{"formula": "a 5-layer stack of BN in Ab Ca Bc Cb Bc stacking", "case": "sites lettered from the bottom, anions in capitals", "xc": "r²SCAN+rVV10", "van der Waals gap between the facing atomic planes of layers 1 and 2 from the bottom [Å]": 3.277, "van der Waals gap between the facing atomic planes of layers 2 and 3 from the bottom [Å]": 3.261, "van der Waals gap between the facing atomic planes of layers 3 and 4 from the bottom [Å]": 3.269, "van der Waals gap between the facing atomic planes of layers 4 and 5 from the bottom [Å]": 3.285}
{"formula": "a 3-layer stack of InSe in AbbA BccB AbbA stacking", "case": "sites lettered from the bottom, anions in capitals", "xc": "LDA", "remark": "not checked against measurements", "van der Waals gap between the facing atomic planes of layers 1 and 2 from the bottom [Å]": 2.871, "van der Waals gap between the facing atomic planes of layers 2 and 3 from the bottom [Å]": 2.871}
{"formula": "stack of α-In2Se3-type Ga2Se3 (fourfold side down), α-In2Se3-type Ga2Se3 (fourfold side up) and α-In2Se3-type Ga2Se3 (fourfold side up) (bottom to top) in AbBcA BaCcB CbAaC stacking", "case": "stacking notation starts at the bottom, capitals mark anions", "xc": "rev-vdW-DF2", "remark": "not checked against measurements; rough, as the gap is nearly or fully closed", "van der Waals gap between the facing atomic planes of layers 1 and 2 from the bottom [Å]": 3.085, "van der Waals gap between the facing atomic planes of layers 2 and 3 from the bottom [Å]": 3.203}
{"formula": "vertical heterostructure of bottom MoS2 (AbA), middle WS2 (BaB) and top WS2 (AbA) monolayers", "case": "stacking order: bottom → top, anions: uppercase, in-plane lattices: strained to match", "xc": "rev-vdW-DF2", "remark": "not checked against measurements", "van der Waals gap between the facing atomic planes of layers 1 and 2 from the bottom [Å]": 3.052, "van der Waals gap between the facing atomic planes of layers 2 and 3 from the bottom [Å]": 3.056}
{"formula": "a 5-layer stack of WSe2 in AbA CaC AcA BaB AbA stacking", "case": "sites lettered from the bottom, anions in capitals", "xc": "LDA", "remark": "not checked against measurements", "van der Waals gap between the facing atomic planes of layers 1 and 2 from the bottom [Å]": 3.083, "van der Waals gap between the facing atomic planes of layers 2 and 3 from the bottom [Å]": 3.073, "van der Waals gap between the facing atomic planes of layers 3 and 4 from the bottom [Å]": 3.091, "van der Waals gap between the facing atomic planes of layers 4 and 5 from the bottom [Å]": 3.066}
{"formula": "a 5-layer stack of WS2 in AbA BcB CbC BaB AcA stacking", "case": "sites lettered from the bottom, anions in capitals", "xc": "r²SCAN+rVV10", "van der Waals gap between the facing atomic planes of layers 1 and 2 from the bottom [Å]": 3.129, "van der Waals gap between the facing atomic planes of layers 2 and 3 from the bottom [Å]": 3.127, "van der Waals gap between the facing atomic planes of layers 3 and 4 from the bottom [Å]": 3.119, "van der Waals gap between the facing atomic planes of layers 4 and 5 from the bottom [Å]": 3.128}
{"formula": "5-layer stack of MoS2 in AbA BcB CbC AcA CbC stacking", "case": "stacking notation starts at the bottom, capitals mark anions", "xc": "r²SCAN+rVV10", "van der Waals gap between the facing atomic planes of layers 1 and 2 from the bottom [Å]": 3.099, "van der Waals gap between the facing atomic planes of layers 2 and 3 from the bottom [Å]": 3.110, "van der Waals gap between the facing atomic planes of layers 3 and 4 from the bottom [Å]": 3.092, "van der Waals gap between the facing atomic planes of layers 4 and 5 from the bottom [Å]": 3.101}
{"formula": "a 4-layer stack of H-MoTe2 in AbA BaB AbA BaB stacking", "case": "sites lettered from the bottom, anions in capitals", "xc": "optB86b-vdW", "remark": "not checked against measurements", "van der Waals gap between the facing atomic planes of layers 1 and 2 from the bottom [Å]": 3.409, "van der Waals gap between the facing atomic planes of layers 2 and 3 from the bottom [Å]": 3.415, "van der Waals gap between the facing atomic planes of layers 3 and 4 from the bottom [Å]": 3.409}
{"formula": "a stack of MoSe2, MoSe2 and WSe2 (bottom to top) in AbA BaB CbC stacking", "case": "sites lettered from the bottom, anions in capitals, strained to a common lattice", "xc": "LDA", "remark": "not checked against measurements", "van der Waals gap between the facing atomic planes of layers 1 and 2 from the bottom [Å]": 3.047, "van der Waals gap between the facing atomic planes of layers 2 and 3 from the bottom [Å]": 3.059}
{"formula": "3-layer stack of MoSi2N4 in AbBcBbA CaAbAaC AbBcBbA stacking", "case": "stacking notation starts at the bottom, capitals mark anions", "xc": "rev-vdW-DF2", "remark": "not checked against measurements", "van der Waals gap between the facing atomic planes of layers 1 and 2 from the bottom [Å]": 2.995, "van der Waals gap between the facing atomic planes of layers 2 and 3 from the bottom [Å]": 2.995}
{"formula": "5-layer stack of GaSe in AbbA BccB AbbA BccB AbbA stacking", "case": "stacking notation starts at the bottom, capitals mark anions", "xc": "LDA", "remark": "not checked against measurements", "van der Waals gap between the facing atomic planes of layers 1 and 2 from the bottom [Å]": 3.096, "van der Waals gap between the facing atomic planes of layers 2 and 3 from the bottom [Å]": 3.094, "van der Waals gap between the facing atomic planes of layers 3 and 4 from the bottom [Å]": 3.094, "van der Waals gap between the facing atomic planes of layers 4 and 5 from the bottom [Å]": 3.096}